First-principles data

compound, symmetry, system, functional, remark, result
Mg6Pd(001), No. 63, "terminated by a half-occupied layer of Mg, with Mg2Pd beneath", DFT (r2SCAN), -, vacuum work function 3.66 eV
CoPt3, Pm-3m, dilute Cu solute, DFT (r2SCAN), it replaces Co, solution energy at the solubility limit 0.00 eV; volume change -0.7 Å³ per solute atom